When the loss of one H atom from adsorbed CCHCHCHC to the Mo(110) surface, leaving CCHCHCC* and H* is calculated with harmonic transition-state theory on rev-vdW-DF2 (remark: this method missed its lab check on barriers), the log10 of the forward rate constant in s⁻¹ (200 °C) is 7.7, the log10 of the forward rate constant in s⁻¹ (300 °C) is 8.6, the log10 of the forward rate constant in s⁻¹ (400 °C) is 9.3 and the log10 of the backward rate constant in s⁻¹ (300 °C, per site at unit coverages) is 4.2.

We ran harmonic transition-state theory on RPBE//rev-vdW-DF2 on the reaction Ru(C2H5)Cp(CO)2* + O* → Ru(cyclo[CCHCHCHCH])(C2H5)(CO)2* + OH* on Ru(10-11) (remark: a lower minimum lies just before the saddle) and found that its log10 of the forward rate constant in s⁻¹ (200 °C, per site at unit coverages) is 3.8, its log10 of the forward rate constant in s⁻¹ (300 °C, per site at unit coverages) is 5.4 and its log10 of the forward rate constant in s⁻¹ (400 °C, per site at unit coverages) is 6.6.

We ran harmonic transition-state theory on optB88-vdW//rev-vdW-DF2 on CH* → C* + H* on C-precovered Rh(111) (4.0 C atoms/nm²) (slab cell with a surface area of 1.01 nm²) (remark: the same calculation in rev-vdW-DF2 missed its lab check on clean surfaces' barriers) and found that its log10 of the forward rate constant in s⁻¹ (200 °C) is 0.1, its log10 of the forward rate constant in s⁻¹ (300 °C) is 2.4, its log10 of the forward rate constant in s⁻¹ (400 °C) is 4.1 and its log10 of the backward rate constant in s⁻¹ (300 °C, per site at unit coverages) is 8.4.

We ran harmonic transition-state theory on RPBE//rev-vdW-DF2 on Ta(NH3)Cl2* → Ta(NH2)Cl2* + H* on the N-terminated ε-TaN(10-11) surface and found that its log10 of the forward rate constant in s⁻¹ (200 °C) is 5.0, its log10 of the forward rate constant in s⁻¹ (300 °C) is 6.3, its log10 of the forward rate constant in s⁻¹ (400 °C) is 7.2 and its log10 of the backward rate constant in s⁻¹ (300 °C, per site at unit coverages) is -4.4.

When the loss of one I atom from adsorbed CH3CH2I to the Ir(111) surface, leaving C2H5* and I* is calculated with harmonic transition-state theory on rev-vdW-DF2 (remark: this method missed its lab check on barriers; further bonds break past the saddle), the log10 of the forward rate constant in s⁻¹ (200 °C) is 11.5, the log10 of the forward rate constant in s⁻¹ (300 °C) is 11.7, the log10 of the forward rate constant in s⁻¹ (400 °C) is 11.9, the log10 of the backward rate constant in s⁻¹ (300 °C, per site at unit coverages) is 0.8 and the log10 of the reaction probability per collision from the gas (300 °C) is 0.0.

We ran harmonic transition-state theory on RPBE//rev-vdW-DF2 on the reaction CCHCHCHCHC* → CCHCHCCHC* + H* on Si-terminated C54-TiSi2(111) (remark: the surface itself rearranges; the barrier may be far too high, as the path may not begin at the reactant's lowest pose) and found that its log10 of the forward rate constant in s⁻¹ (200 °C) is -2.3, its log10 of the forward rate constant in s⁻¹ (300 °C) is 0.4, its log10 of the forward rate constant in s⁻¹ (400 °C) is 2.2 and its log10 of the backward rate constant in s⁻¹ (300 °C, per site at unit coverages) is 2.1.